| Crystal | Symmetry | Functional | Density [g/cm³] | Cohesive energy [eV/atom] | States at Fermi level [per eV per atom] |
|---|---|---|---|---|---|
| NaIrSi3 | I4mm | DFT (r2SCAN) | 5.98 | 4.72 | 0.33 |